Simulation summary

thermal TiSi2 ALD (first pulse: Ti(C6H6)2, second pulse: Si2H6, substrate: Si-terminated TiSi2(111), Strukturbericht C54), doses: 10 Pa for 2 s then 100 Pa for 10 s, with 5 s purges by a mean-field microkinetic model on rev-vdW-DF2 (worse than guessing on published processes) (remark: this model missed its lab check; the model has no sink for the precursor's carbon, so any that stays limits growth; saturation is unsure, as dense layers rebuild the surface; no growth of TiSi2, with solid SiC favoured; that may be false, as this functional puts deposition too far uphill) => net Si growth per cycle at 300 °C 0.00 atoms/nm², net Ti growth per cycle at 300 °C 0.00 atoms/nm², net Si growth per cycle at 400 °C 0.00 atoms/nm², net Ti growth per cycle at 400 °C 0.00 atoms/nm²
TaI5/Si2H6 thermal ALD of TaSi2 (TaI5 dosed first) on Si-terminated TaSi2(10-12), doses: 10 Pa for 2 s then 100 Pa for 10 s, with 5 s purges by a mean-field microkinetic model on r2SCAN+rVV10//rev-vdW-DF2 (worse than guessing on published processes) (remark: this model missed its lab check; growth from the precursor alone may be false; saturation is unsure, as dense layers rebuild the surface; etching; that may be false, as this functional puts deposition too far uphill; the amount may depend on the film's assumed reach) => net Si growth per cycle at 300 °C -0.58 atoms/nm², net Ta growth per cycle at 300 °C -0.29 atoms/nm², net Si growth per cycle at 400 °C -10 atoms/nm², net Ta growth per cycle at 400 °C -5.0 atoms/nm²
thermal ALD of TiSi on Si-terminated TiSi(210) (axes b < c < a) from TiCl4, then Si2Cl6, then H2, doses: 10 Pa for 2 s then 100 Pa for 10 s then 100 Pa for 10 s, with 5 s purges by a mean-field microkinetic model on r2SCAN+rVV10//rev-vdW-DF2 (worse than guessing on published processes) (remark: this model missed its lab check; no growth of TiSi; that may be false, as this functional puts deposition too far uphill) => net Si growth per cycle at 300 °C 0.00 atoms/nm², net Ti growth per cycle at 300 °C 0.00 atoms/nm², net Si growth per cycle at 400 °C 0.00 atoms/nm², net Ti growth per cycle at 400 °C 0.00 atoms/nm²
thermal-mode ALD of WSi2, step 1 WO2Cl2, step 2 SiH2Cl2, on the Si-terminated tetragonal WSi2(112) growth surface, doses: 10 Pa for 2 s then 100 Pa for 10 s, with 5 s purges by a mean-field microkinetic model on optB88-vdW//rev-vdW-DF2 (worse than guessing on published processes) (remark: this model missed its lab check; some by-products' volatility is assumed; saturation is unsure, as dense layers rebuild the surface; no growth of WSi2, with solid SiO2 favoured; that may be false, as this functional puts deposition too far uphill; not yet steady) => net Si growth per cycle at 300 °C 0.11 atoms/nm², net W growth per cycle at 300 °C 0.00 atoms/nm², net Si growth per cycle at 400 °C 0.00 atoms/nm², net W growth per cycle at 400 °C 0.00 atoms/nm²